Computed values

transition-state theory on RPBE-D3(0) on r2SCAN+rVV10 geometries predicts that one O atom on free-standing monolayer 1H-MoS2 with one S vacancy in the upper face (remark: not checked against measurements; bonds of the sheet break open; the guest pulls one of the sheet's atoms from its place; assumes that the spin changes freely; rough, by a factor of ten or more; no tunnelling) has a log10 of the rate of crossing the barrier through the sheet in s⁻¹ (from where it lands from above, 25 °C) of -90.8 and a log10 of the rate of crossing the barrier through the sheet in s⁻¹ (from where it lands from above, 400 °C) of -33.0.

RPBE//r2SCAN+rVV10 predicts that the etch reaction CuCl2(s) + H(Me2amd)(g) → CuCl(Me2amd)(g) + HCl(g) (Me2amd = N,N'-dimethylacetamidinate) of CuCl₂ (bulk) in C2/m (remark: only r2SCAN+rVV10 has a lab check's verdict) has an overall reaction energy per atom removed of 0.68 eV.

r2SCAN on r2SCAN+rVV10 geometries gives reacted HCl (split into Cl (on Ga) and H (on N)) on pristine GaN (101̄0) facet (coverage 1.01 per nm²) (remark: other products may be lower) a shift of the vacuum level by the adsorbate (relative to the adsorbate-free surface) of 0.46 eV.

HSE06 gives a Cu-on-Ti substitution (Cu_Ti) in antiferrodistortive SrTiO₃ (net spin 0 μB at charge +1 and 1 μB at charge 0) (remark: a lower electronic state was found; depends on the cell's size; may include a distortion of the host itself; such values missed their lab check) a relaxation energy (charge +1, from the geometry of charge 0) of 1.13 eV, a Huang Rhys factor (charge +1, from the geometry of charge 0) of 33, an effective phonon energy (charge +1, along the +1/0 configuration coordinate) of 27 meV, a relaxation energy (charge 0, from the geometry of charge +1) of 1.39 eV, a Huang Rhys factor (charge 0, from the geometry of charge +1) of 35 and an effective phonon energy (charge 0, along the +1/0 configuration coordinate) of 35 meV.

r2SCAN with half a core hole predicts that an O atom (of a hydroxyl; neighbours Ga at 1.91 Å (which has 4 O), Ga at 1.94 Å (5 O); H at 0.970 Å; 0.97 Å from the defect) at interstitial H (charge +1; as a hydroxyl; nearest metals Ga at 2.4 Å, Ga at 2.5 Å, Ga at 2.9 Å, Ga at 3.0 Å and Ga at 3.0 Å) in amorphous gallium zinc oxide with an atomic Ga:Zn ratio of 5:1 (remark: such values missed their lab check; a learned potential made the glass) has a shift of the onset of the O K-edge absorption (relative to the same atom without the defect) of 1.74 eV and a shift of the centroid of the O K-edge absorption (relative to the same atom without the defect) of 1.50 eV.

r2SCAN on r2SCAN+rVV10 geometries predicts that a Cl atom (bonded to Zr; one of 4 alike) of intact adsorbed ZrCl4 on (101̄0) surface of AlN with one NH₂ group bound to each outermost aluminum atom and one hydrogen atom to each outermost nitrogen atom (coverage 1.08 per nm²) has a Bader charge of Cl (ground state) of -0.63 e, a Bader charge of Cl (with the core hole, counting its charge) of 0.08 e, an adsorbate's gain of Bader electrons with the core hole (which overstates the charge transfer) of 0.16 and a range of the initial-state Cl 2p3/2 shifts over the like atoms (highest less lowest) of 0.33 eV.

RPBE//rev-vdW-DF2 gives the reaction Al(C2H5)2(Cp)* → Al(C2H5)(Cp)* + C2H5* on Al-terminated NiAl(100) (remark: an adsorbate's ring lies on the surface, and has nearly left its metal) an activation barrier from the adsorbed reactant of 0.44 eV.

r2SCAN gives a Ga atom (bonded to 5 O; 3.15 Å from the defect) at an O vacancy with one H 2.4 Å away (charge -1; as H on metal; the missing O was bonded to 3 Ga; the metals nearest to the vacant site are Ga at 1.4 Å, Zn at 2.0 Å, Ga at 2.3 Å, Zn at 3.0 Å and Ga at 3.2 Å) in amorphous indium gallium zinc oxide with an atomic ratio of In:Ga:Zn = 1:2:1 (remark: such values missed their lab check; a learned potential made the glass; metals trap two of the electrons, and in HSE06 such forms are almost never as stable as charge +1) a quadrupole coupling C_Q of ⁷¹Ga of 26.7 MHz and a field-gradient asymmetry η of 0.20.

r2SCAN+rVV10 gives Pt in an interstitial position (Ptᵢ) in alpha-MoTe₂ a distance from the Pt atom to its nearest neighbour, Te (charge 0) of 2.50 Å.

PBEsol on rescaled r2SCAN geometries gives He trapped at a vacancy of Ir in IrSi in Pnma (remark: not checked against measurements) a log10 of the vacancies per host atom needed to trap half of the He (100 °C) of -25.5, a log10 of the vacancies per host atom needed to trap half of the He (400 °C) of -14.4 and a log10 of the vacancies per host atom needed to trap half of the He (800 °C) of -9.3.

HSE06 gives a Si dangling bond (backed by two Si and one Ge, a model of the Pb1 centre) near the interface of SiO2 on Si0.75Ge0.25(001) strained to Si (1.0 Å into the Si0.75Ge0.25 from interface 1, total charge 0, reaction: Si-H + NH3 → Si-NH2 + H2) (remark: one path at one site in one model; the bonds that change differ from those named; an end point may not be fully relaxed; not checked against measurements) a reverse barrier of 1.70 eV.

rev-vdW-DF2//r2SCAN+rVV10 gives the reaction Zr* + 4 F* + 2 Hdmae(g) → ZrF2(dmae)2(g) + 2 HF(g) (dmae = 2-dimethylaminoethoxide) at the added Zr atom (originally bonded to 6 F) on β-ZrF₄(100) slab with one ZrF₄ unit added (1.54 nm² cell) (remark: r2SCAN+rVV10 missed its lab check on which materials etch) an overall reaction energy per atom removed of 1.20 eV.

RPBE//rev-vdW-DF2 predicts that the reaction Ir(EtCp)(chd)* + O* → Ir(cyclo[C(CHCH3)CHCHCHCH])(chd)* + OH* on Ir(111) precovered with 5.0 O per nm² (1.61 nm² cell, chd: 1,3-cyclohexadiene) (remark: the clean surface's cell may differ in width) has an energy of the transition state less that on the clean surface, both relative to the gas of 0.29 eV.

PBE0-D3(BJ)//ωB97X-D3(BJ) gives the reactant complex of the gas-phase insertion InCl3 + GeH2 → In(GeH2Cl)Cl2 (singlet) (remark: not checked against measurements) an enthalpy at 298 K relative to the separated reactants of -129.7 kJ/mol.

HSE06 predicts that a Ga atom (bonded to 4 O at 1.81 to 1.96 Å; 2.9 Å from the defect's centre; 0.1 Å into the amorphous InGaZn4O7 from the interface) at an O vacancy with added F (charge +1; 0.3 Å into the amorphous Al2O3 from the interface) in a stack of amorphous Al₂O₃ on an amorphous InGaZn₄O₇ substrate (remark: one small model of the interface) has an intrinsic-atomic-orbital (IAO) charge of Ga (ground state) of 1.16 e.

r2SCAN+rVV10 predicts that the reaction Si-CH3 + HBr → Si-Br + CH4 of one molecule with one Si-CH3 bond in porous organosilicate glass (SiCOH) with two methyl groups to three Si (modelled as Si27C18O45H54) (at one 1.84 Å bond picked as typical, with the attacked Si bonded to 3 O and 1 C, and the leaving C to 3 H and 1 Si at angles of 110°, 110° and 112° to the bond, with the molecule beside it, before it reacts) (remark: the glass is a bond-switching model) has a Bader charge of the attacked Si of 3.16 e, a Bader charge of the leaving C of -0.73 e, a Bader charge of the molecule's Br of -0.22 e and a Bader charge of the transferred H of 0.21 e.